{"formula": "HfIrRhSn", "sg": "I-4m2", "case": "neutral Hf vacancy, 32-atom cell", "xc": "DFT (PBEsol)", "remark": "doubtful", "DOS within ~0.4 eV of EF [states/eV per atom]": 0.329}